Simulation summary

Ni₂HfGa in P6₃/mmc by r2SCAN → volume-specific absorption cross-section σ_abs/V of a small sphere in H₂O (400–700 nm) 14 μm²/μm³, volume-specific absorption cross-section σ_abs/V of a small sphere in H₂O (700–1350 nm) 6.9 μm²/μm³